Computed values

Formula; Space group; Functional; Number of 4d electrons per palladium atom in filled states; EF-referenced center of mass of the occupied Pd 4d partial DOS [eV]; Number of 6s electrons per bismuth atom in filled states; EF-referenced center of mass of the occupied Bi 6s partial DOS [eV]; Number of 6p electrons per bismuth atom in filled states; EF-referenced center of mass of the occupied Bi 6p partial DOS [eV]
SrPdBi; P63/mmc; r²SCAN+rVV10; 9.5; -2.48; 1.7; -10.74; 4.1; -2.09